Calculated properties

When an O atom (bonded to 2 In and 1 Ga; 1.63 Å from the defect) at an O vacancy holding two H (charge +2; as one H on metal and a hydroxyl; the missing O was bonded to 3 In; nearest metals In at 2.0 Å, In at 2.3 Å, In at 2.6 Å, In at 2.9 Å and In at 3.3 Å) in amorphous indium gallium zinc oxide with an atomic ratio of In:Ga:Zn = 5:1:6 is calculated with LAK on r2SCAN geometries (remark: such values missed their lab check; a learned potential made the glass), the quadrupole coupling C_Q of ¹⁷O is 3.46 MHz.

We ran r2SCAN+rVV10//rev-vdW-DF2 on the reaction TaNCl* → TaN* + Cl* on N-terminated ε-TaN(10-11) (remark: this method puts whole depositions too far uphill) and found that its reaction energy (each species adsorbed separately) is 0.17 eV.